trigonal Rh3Si2 in P-3m1
functional: PBEsol
a-axis lattice constant: 3.967 angstrom
c lattice constant: 5.071 angstrom
D_calc: 8.768 g/cm^3
mean nearest-neighbour distance: 2.404 angstrom
minimum distance from Rh to its nearest neighbors: 2.379 angstrom
d_max from Rh to its first coordination shell: 2.886 angstrom

cotunnite (PbCl2) in Pnma, +0.75% equibiaxial strain in (010)
functional: PBEsol
hole effective mass (harmonic mean over directions): 3.186 m_0
total energy per atom referenced to zero strain: 0.096 meV/atom
average in-plane stress (σxx + σyy)/2 (tensile > 0): 0.255 GPa